Relaxed structures from a DFT study of C substituting for Si at the coincidence interface of Si-terminated NiSi2(111) with O-terminated α-quartz SiO2(0001)

They can include metastable forms and reference structures, such as a clean host or a free molecule. Learned potentials proposed many of the starting structures, and made any amorphous part.

A periodic cell (CNi37O48Si93), relaxed in r2SCAN with the first 33 atoms held:
179
Lattice="9.52 3.2978 0 -7.616 6.5957 0 -0.1953 -0.3357 27.5296" pbc="T T T"
Si -4.753 6.442 22.61
Si -0.022 7.899 22.603
Si -1.244 3.285 22.786
Si 3.394 4.51 22.949
O 3.27 1.289 23.214
O 0.032 6.485 23.381
O -1.68 4.636 23.582
O -0.311 2.35 23.738
O 7.643 2.522 23.679
O -5.038 5.407 23.823
O 2.839 5.8 23.769
O 3.867 3.497 24.172
Si -0.934 5.776 24.534
Si 3.783 1.877 24.675
Si 0.15 2.378 25.323
Si 2.154 5.787 25.291
Si 0.15 8.963 25.319
Si -5.512 5.615 25.396
Si 5.957 5.669 25.535
Ni -1.815 7.686 25.906
Ni 2.075 1.288 26.141
Ni 4.016 4.518 26.146
Ni 0.282 4.607 26.116
Ni 2.062 7.893 26.2
Ni -1.741 1.216 26.251
Ni -3.65 4.499 26.314
Si 5.871 3.309 26.742
Si 0.188 0.184 26.756
Si 2.116 3.443 26.841
Si -1.652 3.479 26.819
Si -3.659 6.703 26.821
Si 3.953 6.721 26.774
Si 0.157 6.785 26.802
Si -1.543 8.136 0.729
Si -1.505 1.588 0.932
Si 2.303 1.596 0.866
Si 4.202 4.822 0.85
Si 0.427 4.888 0.855
Si 2.293 8.187 0.902
Si -3.369 4.909 0.97
Ni 6.111 3.734 1.646
Ni 4.218 7.041 1.644
Ni 0.403 0.495 1.712
Ni -1.467 3.784 1.732
Ni 2.312 3.781 1.739
Ni -3.414 7.099 1.723
Ni 0.375 7.09 1.682
Si -5.316 5.964 2.417
Si 2.29 5.99 2.415
Si 6.126 5.954 2.413
Si 0.399 9.275 2.423
Si 0.418 2.681 2.462
Si 4.212 2.68 2.451
Si -1.5 5.994 2.451
Si 0.4 0.49 4.026
Si -1.49 3.794 4.034
Si 2.32 3.779 4.032
Si 6.109 3.778 3.972
Si -3.402 7.08 4.019
Si 0.403 7.09 3.992
Si 4.208 7.07 3.98
Ni 0.411 2.69 4.805
Ni 4.229 2.678 4.797
Ni -5.308 5.957 4.765
Ni -1.49 5.995 4.797
Ni 2.302 5.997 4.764
Ni 6.108 5.98 4.758
Ni 0.394 9.286 4.764
Si 2.317 1.549 5.547
Si -1.522 1.597 5.544
Si 4.203 4.891 5.53
Si -3.4 4.877 5.559
Si 0.43 4.904 5.574
Si -1.489 8.184 5.582
Si 2.306 8.183 5.55
Si 4.22 2.636 7.122
Si 0.415 2.683 7.125
Si -1.449 6.017 7.134
Si 0.386 9.297 7.105
Si -5.294 5.856 7.199
Si 2.394 6.041 7.185
Si 6.015 6.037 7.181
Ni 2.311 1.537 7.825
Ni -1.523 1.606 7.828
Ni 4.189 4.781 7.796
Ni -3.296 4.933 7.843
Ni 2.234 8.224 7.829
Ni 0.448 4.904 7.875
Ni -1.477 8.192 7.924
Si 0.393 0.481 8.614
Si 2.312 3.747 8.63
Si -1.472 3.787 8.59
Si 6.096 3.807 8.629
Si -3.389 7.077 8.648
Si 0.437 7.106 8.705
Ni 4.224 7.078 8.903
Si -1.483 1.511 10.139
Si 4.174 5.063 10.122
Si 2.344 1.566 10.173
Si -3.471 4.772 10.22
Si 0.398 4.933 10.222
Si 2.514 8.09 10.22
Si -1.445 8.236 10.33
Ni -1.46 3.714 10.816
Ni 0.463 0.458 10.881
Ni 2.25 3.795 10.887
Ni 6.043 3.879 10.893
Ni -3.35 7.029 10.914
Ni 0.496 7.173 10.993
Si 4.159 2.639 11.549
Ni 4.354 7.074 11.488
Si -1.408 5.947 11.649
Si 0.321 2.617 11.701
Si -5.266 6.019 11.717
Si 8.002 2.85 11.782
Si 2.235 5.94 11.783
Si -3.162 2.652 11.881
Ni 4.067 4.789 12.565
C -1.413 2.937 12.95
Si -1.438 1.051 13.679
Si -1.093 4.761 13.689
Si 4.011 6.848 13.683
Si 3.794 2.935 13.912
O 0.392 4.649 14.409
O 2.871 7.814 14.379
O 4.717 1.719 14.518
O -0.192 0.398 14.551
O 2.328 2.794 14.649
O 6.808 4.457 14.716
O -1.963 5.715 14.72
O 5.207 6.718 14.801
Si 2.116 8.91 15.328
Si 1.305 3.786 15.45
Si -2.595 7.018 15.472
Si 6.019 5.56 15.614
O 0.765 8.241 15.911
O -3.971 6.5 16.111
O 0.287 2.912 16.37
O 2.254 4.742 16.373
O -2.386 3.075 16.455
O 4.944 4.718 16.484
O -6.471 5.976 16.588
O -1.64 7.577 16.648
Si -0.202 8.069 17.195
Si -1.022 3.109 17.327
Si 3.566 4.622 17.341
Si -5.021 6.149 17.269
O 7.293 2.85 18.044
O -0.865 4.541 18.04
O -4.594 4.778 18.03
O 3.541 3.188 18.078
O 0.35 6.908 18.177
O 2.502 0.757 18.331
O -1.141 1.938 18.414
O 3.57 5.823 18.407
Si -0.309 5.697 19.024
Si 3.011 2.063 19.117
Si 4.282 7.079 19.137
Si 7.837 3.908 19.152
O -1.595 6.232 19.841
O -0.413 0.033 19.943
O 1.736 2.642 19.926
O 3.152 7.875 19.939
O 0.883 5.136 19.97
O 4.239 1.642 20.082
O -4.094 3.257 20.153
O 6.636 4.252 20.194
Si 2.341 8.913 20.849
Si 1.118 3.802 20.868
Si -2.473 7.131 20.851
Si 5.908 5.359 21.138
O -0.353 3.474 21.444
O -3.479 6.111 21.643
O -6.123 6.47 21.736
O 1.289 8.027 21.691
O -1.426 7.953 21.786
O 4.618 4.775 21.933
O 2.147 3.978 22.09
O -2.603 2.577 22.285

A periodic cell (CNi37O48Si93), relaxed in r2SCAN with the first 33 atoms held:
179
Lattice="9.52 3.2978 0 -7.616 6.5957 0 -0.1953 -0.3357 27.5296" pbc="T T T"
Si -4.753 6.442 22.61
Si -0.022 7.899 22.603
Si -1.244 3.285 22.786
Si 3.394 4.51 22.949
O 3.27 1.289 23.214
O 0.032 6.485 23.381
O -1.68 4.636 23.582
O -0.311 2.35 23.738
O 7.643 2.522 23.679
O -5.038 5.407 23.823
O 2.839 5.8 23.769
O 3.867 3.497 24.172
Si -0.934 5.776 24.534
Si 3.783 1.877 24.675
Si 0.15 2.378 25.323
Si 2.154 5.787 25.291
Si 0.15 8.963 25.319
Si -5.512 5.615 25.396
Si 5.957 5.669 25.535
Ni -1.815 7.686 25.906
Ni 2.075 1.288 26.141
Ni 4.016 4.518 26.146
Ni 0.282 4.607 26.116
Ni 2.062 7.893 26.2
Ni -1.741 1.216 26.251
Ni -3.65 4.499 26.314
Si 5.871 3.309 26.742
Si 0.188 0.184 26.756
Si 2.116 3.443 26.841
Si -1.652 3.479 26.819
Si -3.659 6.703 26.821
Si 3.953 6.721 26.774
Si 0.157 6.785 26.802
Si -1.567 8.135 0.723
Si 4.174 4.825 0.844
Si 0.401 4.892 0.844
Si -1.536 1.591 0.925
Si 2.276 1.599 0.859
Si 2.266 8.188 0.895
Si -3.399 4.91 0.964
Ni 6.079 3.734 1.631
Ni 4.188 7.042 1.633
Ni 0.37 0.499 1.69
Ni -1.495 3.787 1.717
Ni 2.278 3.786 1.724
Ni -3.448 7.101 1.714
Ni 0.345 7.09 1.673
Si 0.386 2.681 2.442
Si 4.176 2.684 2.429
Si -5.355 5.965 2.397
Si -1.534 5.995 2.429
Si 2.258 5.991 2.401
Si 6.096 5.956 2.387
Si 0.366 9.278 2.398
Si 0.346 0.495 4.003
Si -1.536 3.801 4.014
Si 2.26 3.789 4.013
Si 6.058 3.782 3.951
Si -3.46 7.087 4.006
Si 0.35 7.091 3.978
Si 4.157 7.074 3.963
Ni -5.373 5.96 4.734
Ni 2.252 6.002 4.744
Ni 6.064 5.985 4.715
Ni 0.341 9.291 4.722
Ni 0.355 2.69 4.78
Ni 4.167 2.692 4.758
Ni -1.551 6.001 4.767
Si -1.578 1.597 5.515
Si 2.262 1.554 5.513
Si -3.463 4.881 5.51
Si 0.368 4.91 5.526
Si 4.159 4.902 5.489
Si -1.548 8.194 5.535
Si 2.237 8.187 5.522
Si 0.33 2.702 7.112
Si 4.136 2.659 7.084
Si 7.921 2.693 7.068
Si -1.518 6.015 7.117
Si 5.972 6.048 7.141
Si -5.386 5.864 7.169
Si 2.312 6.048 7.175
Ni 4.152 4.811 7.738
Ni 2.24 1.54 7.78
Ni -1.603 1.593 7.788
Ni -3.395 4.937 7.77
Ni 0.378 4.911 7.785
Ni -1.566 8.206 7.84
Ni 2.14 8.224 7.786
Si 0.311 0.483 8.55
Si 2.243 3.782 8.541
Si -1.544 3.817 8.552
Si 6.022 3.792 8.608
Si -3.447 7.079 8.599
Si 0.326 7.079 8.715
Ni 4.136 7.124 8.861
Si 4.075 5.115 10.037
Si -1.598 1.54 10.112
Si 2.229 1.638 10.107
Si -3.618 4.818 10.163
Si 2.392 8.128 10.15
Si -1.597 8.257 10.262
Ni -1.645 3.712 10.749
Si 0.148 5.081 10.711
Ni 0.367 0.493 10.789
Ni 2.205 3.883 10.767
Ni -3.546 7.094 10.82
Ni 5.917 3.925 10.855
Ni 0.369 7.381 10.95
Si 4.051 2.647 11.534
Si 0.34 2.675 11.508
Ni 4.099 7.112 11.472
Si 7.881 2.95 11.747
Si -5.393 6.074 11.652
Si -3.392 2.729 11.767
Si 2.116 5.904 11.909
C 0.38 6.007 12.4
Ni 4.045 4.828 12.47
Si -1.33 3.241 13.078
Si 4.074 6.728 13.711
Si 8.121 4.188 13.782
Si -0.545 5.409 13.831
Si 3.667 3.138 13.875
O -1.678 6.441 14.379
O -0.117 0.203 14.547
O 2.934 7.634 14.466
O 2.187 3.043 14.574
O 4.607 2.11 14.709
O 5.287 6.587 14.807
O 6.874 4.292 14.857
O 0.48 5.087 15.06
Si -2.471 7.361 15.442
Si 2.269 8.797 15.397
Si 1.363 3.895 15.689
Si 6.117 5.481 15.673
O -3.688 6.482 16.035
O 0.97 8.179 16.116
O -2.299 3.071 16.449
O 0.364 2.882 16.471
O -6.205 5.972 16.519
O 5.086 4.693 16.629
O 2.425 4.618 16.659
O -1.553 7.833 16.68
Si -4.787 6.305 17.202
Si -0.11 8.175 17.309
Si -0.97 3.172 17.361
Si 3.761 4.721 17.552
O 2.688 1.095 18.016
O -0.824 4.66 17.954
O 7.434 3.001 18.075
O -4.384 5.086 18.204
O 3.741 6.117 18.332
O 0.296 7.03 18.37
O -1.11 2.108 18.549
O 3.795 3.467 18.553
Si -0.28 5.697 19.068
Si 3.11 2.141 19.168
Si 7.83 4.064 19.225
Si 4.359 7.338 19.176
O 3.108 8.097 19.831
O 0.943 5.056 19.921
O 1.76 2.551 19.966
O -1.556 6.077 19.975
O -0.508 0.203 20.146
O 4.237 1.475 20.098
O 6.529 4.406 20.13
O -4.154 3.455 20.3
Si 1.136 3.747 20.867
Si -2.449 7.036 20.905
Si 2.3 8.999 20.881
Si 5.86 5.468 21.158
O -0.346 3.466 21.445
O -3.463 6.047 21.709
O 1.297 8.02 21.687
O -6.129 6.501 21.768
O -1.425 7.942 21.788
O 4.6 4.816 21.935
O 2.155 3.956 22.094
O -2.608 2.582 22.304

A periodic cell (CNi37O48Si93), relaxed in r2SCAN with the first 33 atoms held:
179
Lattice="9.52 3.2978 0 -7.616 6.5957 0 -0.1953 -0.3357 27.5296" pbc="T T T"
Si -4.753 6.442 22.61
Si -0.022 7.899 22.603
Si -1.244 3.285 22.786
Si 3.394 4.51 22.949
O 3.27 1.289 23.214
O 0.032 6.485 23.381
O -1.68 4.636 23.582
O -0.311 2.35 23.738
O 7.643 2.522 23.679
O -5.038 5.407 23.823
O 2.839 5.8 23.769
O 3.867 3.497 24.172
Si -0.934 5.776 24.534
Si 3.783 1.877 24.675
Si 0.15 2.378 25.323
Si 2.154 5.787 25.291
Si 0.15 8.963 25.319
Si -5.512 5.615 25.396
Si 5.957 5.669 25.535
Ni -1.815 7.686 25.906
Ni 2.075 1.288 26.141
Ni 4.016 4.518 26.146
Ni 0.282 4.607 26.116
Ni 2.062 7.893 26.2
Ni -1.741 1.216 26.251
Ni -3.65 4.499 26.314
Si 5.871 3.309 26.742
Si 0.188 0.184 26.756
Si 2.116 3.443 26.841
Si -1.652 3.479 26.819
Si -3.659 6.703 26.821
Si 3.953 6.721 26.774
Si 0.157 6.785 26.802
Si -1.563 8.123 0.723
Si 4.173 4.811 0.843
Si 0.4 4.877 0.846
Si -1.541 1.568 0.923
Si 2.277 1.584 0.856
Si 2.268 8.169 0.895
Si -3.4 4.892 0.961
Ni 6.072 3.716 1.635
Ni 4.189 7.026 1.635
Ni 0.372 0.479 1.683
Ni -1.499 3.765 1.709
Ni 2.277 3.765 1.718
Ni -3.445 7.084 1.704
Ni 0.35 7.073 1.679
Si 0.383 2.66 2.431
Si 4.17 2.662 2.43
Si -5.351 5.948 2.39
Si 6.094 5.936 2.391
Si -1.535 5.974 2.417
Si 2.264 5.967 2.4
Si 0.365 9.263 2.392
Si 0.35 0.462 3.992
Si -1.545 3.76 4.003
Si 2.258 3.75 4.007
Si 6.048 3.75 3.954
Si 4.159 7.04 3.963
Si -3.456 7.053 3.992
Si 0.356 7.063 3.982
Ni -5.36 5.931 4.724
Ni 6.057 5.946 4.726
Ni -1.549 5.959 4.745
Ni 2.259 5.957 4.745
Ni 0.34 9.273 4.718
Ni 4.153 2.649 4.766
Ni 0.347 2.652 4.761
Si 2.241 1.516 5.517
Si -1.58 1.571 5.53
Si -3.459 4.84 5.507
Si 0.368 4.863 5.517
Si 4.159 4.856 5.516
Si -1.548 8.155 5.504
Si 2.243 8.153 5.488
Si 0.32 2.643 7.083
Si 4.123 2.605 7.083
Si 7.928 2.681 7.056
Si -1.521 5.955 7.074
Si -5.381 5.819 7.152
Si 2.346 5.99 7.156
Si 5.963 5.993 7.152
Ni 2.151 8.178 7.735
Ni 2.184 1.495 7.797
Ni -1.6 1.574 7.824
Ni 4.16 4.735 7.786
Ni -3.381 4.884 7.781
Ni 0.376 4.851 7.79
Ni -1.554 8.146 7.794
Si -3.486 7.044 8.537
Si 0.278 0.392 8.602
Si 2.245 3.727 8.56
Si -1.535 3.759 8.583
Si 0.37 7.042 8.616
Si 6.038 3.748 8.652
Ni 4.104 7.044 8.845
Si 2.241 1.531 10.123
Si -3.679 4.712 10.126
Si 4.035 5.021 10.123
Si 2.385 8.058 10.122
Si -1.59 8.152 10.093
Si -1.557 1.496 10.184
Si 0.366 4.871 10.156
Ni 0.402 0.427 10.834
Ni 2.223 3.714 10.784
Ni -1.634 3.794 10.818
Ni -3.511 7.002 10.782
Ni 6.032 3.669 10.929
Ni 0.42 7.098 10.859
Si -1.596 6.026 11.449
Ni 4.199 6.981 11.427
Si 4.057 2.566 11.539
Si 0.369 2.624 11.569
Si -5.36 5.94 11.643
Si 6.223 5.835 11.791
Si -0.304 8.736 12.338
Ni 4.235 4.688 12.46
C -0.506 6.887 12.701
Si -1.25 3.255 13.102
Si 3.987 6.604 13.675
Si 8.076 4.02 13.799
Si 3.829 3.12 13.967
Si -0.599 5.576 13.974
O -0.106 0.12 14.542
O 2.851 7.513 14.455
O 4.74 1.933 14.627
O 0.765 5.146 14.739
O 5.26 6.569 14.741
O 2.398 3.02 14.757
O 6.903 4.312 14.922
O -1.715 6.095 15.026
Si 2.183 8.67 15.387
Si 1.434 3.986 15.639
Si 6.084 5.512 15.67
Si -2.549 7.317 15.667
O 0.799 8.133 16.038
O -3.905 6.642 16.195
O 0.303 3.05 16.336
O -2.363 3.11 16.481
O 5.015 4.73 16.6
O -6.347 5.799 16.581
O 2.346 4.788 16.703
O -1.695 7.945 16.884
Si -0.987 3.254 17.317
Si -4.963 6.181 17.308
Si -0.169 8.231 17.333
Si 3.713 4.647 17.555
O -0.828 4.732 17.935
O 7.495 3.088 18.031
O -4.46 4.875 18.142
O 2.425 0.827 18.309
O 3.685 3.205 18.262
O 0.293 7.101 18.391
O -1.026 2.167 18.503
O 3.767 5.859 18.599
Si -0.304 5.763 19.065
Si 3.013 2.053 19.176
Si 7.889 4.136 19.195
Si 4.331 7.224 19.244
O 3.081 8.047 19.824
O -1.61 6.139 19.929
O 1.734 2.642 19.961
O 0.895 5.132 19.955
O -0.475 0.228 20.121
O 4.197 1.537 20.137
O 6.575 4.48 20.093
O -4.148 3.497 20.404
Si 1.109 3.812 20.877
Si -2.473 7.076 20.906
Si 2.302 8.997 20.86
Si 5.876 5.465 21.181
O -0.369 3.489 21.439
O -3.458 6.062 21.712
O -6.116 6.487 21.744
O 1.285 8.041 21.675
O -1.427 7.954 21.789
O 4.609 4.776 21.926
O 2.132 3.99 22.105
O -2.599 2.543 22.343

A periodic cell (CNi37O48Si93), relaxed in r2SCAN with the first 33 atoms held:
179
Lattice="9.52 3.2978 0 -7.616 6.5957 0 -0.1953 -0.3357 27.5296" pbc="T T T"
Si -4.753 6.442 22.61
Si -0.022 7.899 22.603
Si -1.244 3.285 22.786
Si 3.394 4.51 22.949
O 3.27 1.289 23.214
O 0.032 6.485 23.381
O -1.68 4.636 23.582
O -0.311 2.35 23.738
O 7.643 2.522 23.679
O -5.038 5.407 23.823
O 2.839 5.8 23.769
O 3.867 3.497 24.172
Si -0.934 5.776 24.534
Si 3.783 1.877 24.675
Si 0.15 2.378 25.323
Si 2.154 5.787 25.291
Si 0.15 8.963 25.319
Si -5.512 5.615 25.396
Si 5.957 5.669 25.535
Ni -1.815 7.686 25.906
Ni 2.075 1.288 26.141
Ni 4.016 4.518 26.146
Ni 0.282 4.607 26.116
Ni 2.062 7.893 26.2
Ni -1.741 1.216 26.251
Ni -3.65 4.499 26.314
Si 5.871 3.309 26.742
Si 0.188 0.184 26.756
Si 2.116 3.443 26.841
Si -1.652 3.479 26.819
Si -3.659 6.703 26.821
Si 3.953 6.721 26.774
Si 0.157 6.785 26.802
Si -1.547 8.142 0.727
Si 4.197 4.828 0.849
Si -1.508 1.59 0.93
Si 2.3 1.599 0.862
Si 0.424 4.893 0.851
Si 2.291 8.192 0.9
Si -3.369 4.912 0.967
Ni 6.104 3.743 1.648
Ni 4.215 7.051 1.644
Ni 0.401 0.501 1.71
Ni -1.465 3.784 1.728
Ni 2.305 3.784 1.73
Ni -3.417 7.102 1.718
Ni 0.371 7.097 1.677
Si 4.204 2.684 2.444
Si -5.318 5.974 2.419
Si -1.503 5.997 2.438
Si 2.287 5.994 2.404
Si 6.124 5.965 2.41
Si 0.395 9.284 2.413
Si 0.418 2.683 2.466
Si 0.396 0.499 4.023
Si -1.486 3.797 4.029
Si 2.312 3.787 4.021
Si 6.1 3.795 3.971
Si -3.408 7.087 4.012
Si 0.396 7.103 3.984
Si 4.204 7.087 3.978
Ni 2.295 6.005 4.744
Ni 0.385 9.302 4.749
Ni 0.416 2.69 4.816
Ni 4.216 2.684 4.784
Ni -5.313 5.974 4.774
Ni -1.493 5.995 4.774
Ni 6.106 6.003 4.756
Si -1.531 1.61 5.544
Si 4.201 4.901 5.497
Si 2.294 8.192 5.529
Si 2.319 1.556 5.571
Si -3.401 4.898 5.564
Si 0.427 4.911 5.56
Si -1.496 8.186 5.551
Si 4.21 2.645 7.107
Si 0.413 2.692 7.138
Si 7.986 2.721 7.09
Si -1.453 6.022 7.109
Si -5.305 5.887 7.216
Si 2.378 6.06 7.159
Si 6.01 6.08 7.185
Ni 4.186 4.805 7.743
Ni -1.545 1.62 7.827
Ni 2.21 8.241 7.796
Ni 2.317 1.56 7.875
Ni 0.44 4.911 7.857
Ni -3.301 4.987 7.853
Ni -1.486 8.188 7.866
Si 0.379 0.492 8.588
Si -1.487 3.807 8.576
Si 2.324 3.777 8.615
Si 6.071 3.79 8.605
Si -3.375 7.12 8.717
Si 0.413 7.115 8.664
Ni 4.22 7.111 8.831
Si 4.218 5.098 10.024
Si -1.481 1.545 10.154
Si -3.502 4.845 10.227
Si 0.398 4.92 10.207
Si 2.499 8.115 10.17
Si 2.401 1.615 10.272
Si -1.465 8.228 10.295
Ni 0.486 0.475 10.833
Ni -1.518 3.771 10.809
Ni 6.085 3.866 10.825
Ni 2.282 3.799 10.874
Ni 0.504 7.145 10.924
Ni -3.368 7.153 11.017
Ni 4.281 7.081 11.441
Si 0.395 2.661 11.565
Si 7.999 2.795 11.703
Si -5.296 6.012 11.724
Si -1.415 6.009 11.686
Si 2.236 5.954 11.711
C 3.534 2.474 11.752
Si 6.209 5.924 11.777
Ni 4.069 4.68 12.325
Si -1.353 3.003 13.12
Si 3.629 2.83 13.559
Si 4.042 6.539 13.67
Si 8.102 3.975 13.777
Si -0.914 5.189 13.871
O 4.6 1.801 14.399
O -0.114 0.039 14.534
O 2.243 2.91 14.459
O 0.589 5.027 14.524
O 2.916 7.465 14.453
O 5.263 6.412 14.762
O 6.857 4.124 14.851
O -1.788 6.058 14.905
Si 1.4 3.917 15.412
Si 2.196 8.599 15.375
Si -2.624 7.297 15.523
Si 6.103 5.334 15.651
O 0.814 8.037 15.995
O -3.936 6.624 16.162
O 0.343 3.028 16.282
O -2.303 2.945 16.391
O 2.421 4.729 16.377
O 5.074 4.595 16.641
O -6.367 5.76 16.581
O -1.723 7.974 16.682
Si -0.216 8.169 17.237
Si -0.957 3.154 17.262
Si -4.973 6.144 17.289
Si 3.659 4.598 17.421
O -0.901 4.627 17.91
O 7.472 3.001 17.99
O -4.468 4.828 18.101
O 3.524 3.201 18.203
O 2.411 0.77 18.313
O 0.181 7.01 18.287
O -0.989 2.059 18.441
O 3.651 5.861 18.418
Si -0.358 5.678 19.013
Si 2.985 2.017 19.158
Si 7.904 4.044 19.15
Si 4.299 7.144 19.159
O 3.094 7.962 19.834
O 0.879 5.058 19.867
O -1.622 6.079 19.926
O 1.732 2.563 20.013
O -0.443 0.142 20.055
O 4.236 1.531 20.061
O 6.623 4.392 20.097
O -4.165 3.359 20.279
Si 2.324 8.943 20.845
Si 1.111 3.788 20.859
Si -2.467 7.064 20.874
Si 5.893 5.401 21.148
O -0.361 3.495 21.447
O -3.466 6.074 21.694
O -6.11 6.457 21.73
O 1.294 8.024 21.686
O -1.416 7.937 21.762
O 4.632 4.745 21.938
O 2.138 4.025 22.075
O -2.598 2.56 22.301

A periodic cell (CNi37O48Si93), relaxed in r2SCAN with the first 33 atoms held:
179
Lattice="9.52 3.2978 0 -7.616 6.5957 0 -0.1953 -0.3357 27.5296" pbc="T T T"
Si -4.753 6.442 22.61
Si -0.022 7.899 22.603
Si -1.244 3.285 22.786
Si 3.394 4.51 22.949
O 3.27 1.289 23.214
O 0.032 6.485 23.381
O -1.68 4.636 23.582
O -0.311 2.35 23.738
O 7.643 2.522 23.679
O -5.038 5.407 23.823
O 2.839 5.8 23.769
O 3.867 3.497 24.172
Si -0.934 5.776 24.534
Si 3.783 1.877 24.675
Si 0.15 2.378 25.323
Si 2.154 5.787 25.291
Si 0.15 8.963 25.319
Si -5.512 5.615 25.396
Si 5.957 5.669 25.535
Ni -1.815 7.686 25.906
Ni 2.075 1.288 26.141
Ni 4.016 4.518 26.146
Ni 0.282 4.607 26.116
Ni 2.062 7.893 26.2
Ni -1.741 1.216 26.251
Ni -3.65 4.499 26.314
Si 5.871 3.309 26.742
Si 0.188 0.184 26.756
Si 2.116 3.443 26.841
Si -1.652 3.479 26.819
Si -3.659 6.703 26.821
Si 3.953 6.721 26.774
Si 0.157 6.785 26.802
Si -1.545 8.129 0.727
Si 4.195 4.81 0.849
Si -1.515 1.575 0.929
Si 2.298 1.586 0.863
Si 0.423 4.879 0.852
Si 2.291 8.172 0.9
Si -3.37 4.896 0.967
Ni 6.1 3.721 1.649
Ni 4.22 7.027 1.643
Ni 0.394 0.481 1.7
Ni -1.468 3.769 1.727
Ni 2.301 3.767 1.737
Ni -3.418 7.088 1.712
Ni 0.373 7.08 1.683
Si 4.2 2.664 2.45
Si 6.126 5.94 2.414
Si -5.322 5.953 2.402
Si -1.506 5.98 2.438
Si 2.289 5.975 2.408
Si 0.392 9.265 2.42
Si 0.411 2.66 2.464
Si 0.389 0.464 4.014
Si -1.49 3.768 4.027
Si 2.302 3.754 4.03
Si 6.094 3.755 3.974
Si 4.213 7.045 3.976
Si -3.41 7.06 4.006
Si 0.401 7.07 3.99
Ni -5.314 5.938 4.739
Ni 0.399 2.648 4.815
Ni 4.202 2.652 4.794
Ni -1.498 5.972 4.773
Ni 2.308 5.973 4.753
Ni 6.117 5.953 4.763
Ni 0.381 9.27 4.76
Si -3.409 4.857 5.537
Si 0.425 4.877 5.537
Si 4.207 4.866 5.521
Si 2.299 8.163 5.523
Si 2.305 1.512 5.562
Si -1.53 1.568 5.576
Si -1.504 8.161 5.559
Si 0.399 2.635 7.137
Si 4.199 2.596 7.118
Si -1.459 5.984 7.104
Si 0.378 9.276 7.099
Si -5.3 5.839 7.173
Si 2.42 6.013 7.173
Si 6.035 6.002 7.189
Ni 4.225 4.742 7.783
Ni -3.314 4.913 7.814
Ni 0.454 4.875 7.813
Ni 2.239 8.206 7.786
Ni 2.291 1.491 7.86
Ni -1.523 1.562 7.891
Ni -1.494 8.16 7.881
Si 2.322 3.724 8.563
Si -1.474 3.782 8.56
Si 0.431 7.081 8.626
Si 0.372 0.428 8.673
Si 6.103 3.751 8.675
Si -3.381 7.047 8.651
Ni 4.198 7.044 8.869
Si 4.209 5.015 10.087
Si 2.296 1.505 10.204
Si -3.545 4.756 10.175
Si 0.396 4.859 10.152
Si 2.452 8.076 10.166
Si -1.506 1.499 10.253
Si -1.464 8.176 10.296
Ni -1.5 3.731 10.793
Ni 2.311 3.765 10.799
Ni 0.476 7.037 10.848
Ni -3.406 6.979 10.911
Ni 0.373 0.419 10.963
Ni 6.078 3.805 10.969
Ni 4.238 7.091 11.45
Si 4.153 2.575 11.58
Si 0.457 2.697 11.601
Si -1.409 5.981 11.644
Si 2.203 5.903 11.692
Si -5.313 6.006 11.742
Si -3.336 2.71 11.774
C 7.945 3.548 11.776
Ni 4.056 4.792 12.466
Si -1.356 3.128 13.09
Si 8.056 4.086 13.55
Si 4.037 6.662 13.697
Si 3.727 3.082 13.867
Si -0.922 5.292 13.867
O -0.27 -0.008 14.331
O 2.865 7.507 14.473
O 2.243 2.992 14.56
O 0.554 5.099 14.574
O 4.652 2.029 14.7
O 6.808 4.227 14.652
O 5.277 6.563 14.774
O -1.796 6.209 14.857
Si 2.105 8.68 15.309
Si 1.346 3.992 15.476
Si 6.083 5.381 15.566
Si -2.616 7.354 15.64
O 0.768 8.103 16.009
O -3.947 6.628 16.159
O 0.303 3.054 16.297
O -2.326 2.905 16.407
O 5.013 4.609 16.505
O 2.35 4.797 16.462
O -6.441 5.942 16.468
O -1.722 7.887 16.87
Si -5.044 6.176 17.241
Si -0.993 3.168 17.281
Si -0.193 8.169 17.307
Si 3.66 4.597 17.403
O -0.926 4.654 17.911
O 7.473 3.014 18.033
O -4.588 4.817 18.012
O 3.55 3.168 18.136
O 2.395 0.767 18.314
O 0.271 7.005 18.324
O -0.998 2.088 18.472
O 3.71 5.802 18.462
Si -0.342 5.685 19.021
Si 2.998 2.018 19.133
Si 4.281 7.148 19.147
Si 7.9 4.071 19.181
O 3.067 7.954 19.822
O 0.879 5.046 19.876
O -1.605 6.105 19.923
O 4.244 1.539 20.045
O 1.758 2.58 19.994
O -0.449 0.163 20.083
O 6.608 4.424 20.105
O -4.155 3.415 20.27
Si 2.318 8.943 20.846
Si 1.117 3.776 20.863
Si -2.464 7.079 20.872
Si 5.879 5.444 21.145
O -0.357 3.474 21.444
O -3.465 6.086 21.688
O -6.104 6.447 21.724
O 1.292 8.02 21.685
O -1.418 7.949 21.767
O 4.614 4.784 21.924
O 2.137 4.008 22.085
O -2.61 2.582 22.302
